Calculated properties

According to r²SCAN+rVV10, monoclinic Tl3InO3 [P2_1/m, monoclinic] has a hole effective mass along b of 0.47 m0, a valence-band hole effective mass at an angle of 2° to a of 0.67 m0 and a hole effective mass m_h* at 2° from the (001) normal of 1.4 m0.
According to r2SCAN, NaNpTiO5 [C2/c] has an effective mass of holes at 13° to the bc-plane normal of 6.6 m0, a m* of holes at 13° from the c-axis of 12 m0 and a hole effective mass along b of 20 m0.
At the r²SCAN+U level, Ca(VO)2(PO4)2·4H2O [P1] shows a valence-band hole effective mass at an angle of 15° to a of 3.8 m0 and a hole effective mass at 16° from the b axis of 4.4 m0.
At the r2SCAN level, RbK3Zn2Pb2 [Pm] shows a m_h* at 12° from [10−1] of 0.62 m0, a hole effective mass along b of 0.91 m0 and a m_h* at 14° from [101] of 3.1 m0.
According to r²SCAN+rVV10, solid ethanol (C2H6O) [Pc, monoclinic] has a m_h* at 17° from [101] of 3.1 m0, a hole effective mass along b of 22 m0 and a m_h* at 8° from [10−1] of 26 m0.
At the r²SCAN+U level, monoclinic Fe2GaO4 [C2/c, monoclinic] shows a hole effective mass along b of 4.9 m0 and an effective mass of holes along c* of 5.6 m0.
At the r²SCAN+rVV10 level, Ba2InTiTe5 [Cmc21] shows a hole effective mass along the a axis of 1.3 m0 and a m_h* (∥ c) of 47 m0.
At the r2SCAN level, monoclinic Hg2Mo2TeO9 [P2_1/c, monoclinic] shows a valence-band hole effective mass at an angle of 3° to a of 0.84 m0, a hole effective mass m_h* at 3° from the (001) normal of 2.2 m0 and a hole effective mass along b of 2.8 m0.
At the r²SCAN+rVV10 level, trigonal TmCdInCl6 [P-31c, trigonal] shows a hole eff. mass (ab plane) of 1.8 m0 and a m_h* (∥ c) of 0.77 m0.
According to r2SCAN, orthorhombic Sr2YGaS5 [Cmc2_1, orthorhombic] has a hole effective mass along b of 0.54 m0, a hole effective mass along the a axis of 2.5 m0 and a m_h* (∥ c) of 3.1 m0.
According to r2SCAN, trigonal CsIrPbH6 [P3m1, trigonal] has a hole eff. mass (ab plane) of 5.0 m0 and a m_h* (∥ c) of 3.0 m0.
According to r²SCAN+rVV10, C6O3N6 [P63/m] has a m_h* (∥ c) of 16 m0.